Calculated properties

| Crystal | Space group | System | Functional | Result |
|---|---|---|---|---|
| FeRh3Al2 | P4/mmm | +1.5% uniaxial strain along [100] | SevenNet-l3i5 (machine-learned potential) | strain energy 0.594 meV/atom; tension-positive uniaxial stress 0.946 GPa |
| ZrSn2S4Se2 | Cm | +0.75% biaxial strain in the (010) plane | r2SCAN+D3(BJ) | strain energy 0.606 meV/atom; average in-plane stress (σxx + σyy)/2 (tensile > 0) 0.540 GPa |
| chalcopyrite CdSnAs2 | - | biaxially strained by -0.5% in the (100) plane | PET-OMat-S (machine-learned potential) | strain energy 0.228 meV/atom; average in-plane stress (σxx + σyy)/2 (tensile > 0) -0.255 GPa |
| SnPb4SeTe4 | C2/m, no. 12 | -1% strain applied along the [001] axis | SG4 | strain energy 0.393 meV/atom; tension-positive uniaxial stress -0.389 GPa |